## Si2CGe (R3m)
DFT-PBE results
remark: doubtful: it includes the strain energy of another functional's geometry
formation enthalpy: 0.4 eV/atom

## TlGeI3 (P21/m)
SCAN results
remark: doubtful: it includes the strain energy of another functional's geometry
formation enthalpy: -0.6 eV/atom